DFT results

zinc-blende SiGe (space group F-43m), (110) surface, 9.9 Å film, hydrogen-capped by PBE → VBM depth below vacuum 4.55 eV
GaAs, (10-10) slab, approximately 10 Å thick, with P on the outermost As sites by PBE → VBM depth below vacuum 5.18 eV
PtPdSe2Te2, freestanding sheet by PBE0@PBE (remark: doubtful) → VBM depth below vacuum 6.04 eV
Mg2SnS3 (space group No. 164), (10-10)-oriented surface, film thickness 6.6 Å by WC → VBM depth below vacuum 5.71 eV